DFT results

C6N6Se3 (P21), at 2 GPa / rVV10 / m_e*: 1.86 mₑ
Ni-Au-In compound Ni3AuIn2 (No. 191), (0001) in-plane biaxial strain of -1.6% / TPSS / electronic density of states near the Fermi level (within about 0.2 eV): 0.793 states/eV per atom / E_strain: 8.090 meV per atom / mean in-plane stress σ_∥ (positive = tensile): -4.707 GPa
C18H4Cl4N4S4 (P-1) / LDA / calculated E_gap: 1.13 eV
BaSb2O6 (No. 15) / N12 / m_e*: 0.46 mₑ
Cd7STe6 (No. 119) / r2SCAN / formation enthalpy: -0.58 eV atom⁻¹
Zr-Ti-Co-In compound ZrTiCoIn (No. 99) / PET-OMat-S (machine-learned potential) / lowest optical phonon frequency at Γ (imaginary shown as negative): 91.75 cm-1
C14H4S12 (No. 4), -0.8% axial strain in the [100] direction / GW (G₀W₀@r²SCAN) / calculated minimum direct band gap: 2.984 eV
titanium palladium platinum silicide Ti3PdPt2Si3 (No. 156) / MACE-MPA-0 (machine-learned potential) / B_0: 123 GPa
WRe3P6Sb2 (Cm) / PBEsol / electronic density of states near the Fermi level (within about 0.4 eV): 0.381 states/eV per atom
Sn3VS2Se6 (No. 156) / r²SCAN+rVV10 / average volume per atom: 24.2 A^3/atom
Ir-Li-Al compound Ir6LiAl5 (No. 65), +1.5% axial strain in the [001] direction / AM05 / calculated E_gap: 0.00 eV
lutetium cobalt nickel silicide Lu2Co3NiSi4 (No. 21) / PET-OMat-S (machine-learned potential) / B_0: 146 GPa
Pb3PdPt2LaCa2 (No. 38) / PBEsol / average volume per atom: 23.3 A^3/atom
Ti-Cu-Al compound TiCu2Al (No. 225), (111) in-plane biaxial strain of +1.2% / r2SCAN / electronic density of states near the Fermi level (within about 0.2 eV): 0.406 states/eV per atom / average Fermi velocity: 5.237 10⁵ m/s / E_strain: 3.669 meV per atom / mean in-plane stress σ_∥ (positive = tensile): 3.829 GPa
Co-Au compound Co3Au7 (No. 12) / PBEsol / average of the 12 shortest interatomic distances from the Au site: 2.801 Å
barium tungsten titanium oxide Ba2WTiO6 (No. 225) / TM / formation enthalpy: -2.90 eV atom⁻¹
Ba-Ag-Au-In compound Ba3Ag3AuIn2 (No. 8), (100) in-plane biaxial strain of +0.5% / MVS / calculated E_gap: 0.00 eV
SnAu4GeSb2 (No. 74), Imma configuration, 46% heteroatomic pairs / vdW-DF-C09 (remark: doubtful: it includes the strain energy of another functional's geometry) / ΔE relative to the P2/m configuration: 2.486 meV per atom
Cr-Pd compound CrPd8 (No. 139), (001)-layered antiferromagnetic order / rVV10 (remark: doubtful: it includes the strain energy of another functional's geometry) / energy referenced to the state obtained from a ferromagnetic (FM) initial guess: -24.57 meV per Cr atom
Ti-Mn-Ir-Sn compound TiMnIrSn (No. 216) / MACE-MPA-0 (machine-learned potential) / formation enthalpy: -0.38 eV atom⁻¹
MnGeTe3 (R-3), no spin / N12 (remark: doubtful: it includes the strain energy of another functional's geometry) / total energy relative to the ferromagnetically initialized calculation: 339.9 meV per Mn atom
cobalt indium aluminum selenide CoInAlSe4 (No. 82) / PBEsol / net spin moment: 0.43 μB per atom
magnesium tin oxide Mg2SnO3 (No. 10) / WC / average volume per atom: 12.3 A^3/atom
silver bismuth oxide Ag3BiO4 (No. 215) / PBEsol / average volume per atom: 16.7 A^3/atom
Fe-Co-Ni-Pt compound FeCo2Ni2Pt (No. 38), Amm2 configuration, 57% heteroatomic pairs / EAM (force field) / ΔE relative to the Cm configuration: -0.154 meV per atom
BaEuCu2Se2F2 (P4mm), +2% biaxial strain in the (001) plane / mBEEF / net spin moment: 0.88 μB per atom
indium aluminum gallium sulfide In2AlGaS4 (No. 1) / PET-OMAD-S (machine-learned potential) / formation enthalpy: -0.68 eV atom⁻¹
Ca-Zn-Al compound Ca4Zn2Al (No. 166) / HSE06 / electronic density of states near the Fermi level (within about 0.2 eV): 0.569 states/eV per atom
magnesium copper gallium telluride MgCuGaTe3 (No. 8) / r2SCAN / average volume per atom: 29.5 A^3/atom
Ba-Ag-Cu-Bi compound BaAgCuBi2 (No. 129) / r²SCAN+rVV10+SOC / average volume per atom: 26.8 A^3/atom
CClN (Pmmn) / LDA / lowest optical phonon frequency at Γ (imaginary shown as negative): 83.90 cm-1
hafnium scandium nitride Hf2ScN (No. 194) / PBEsol / calculated E_gap: 0.00 eV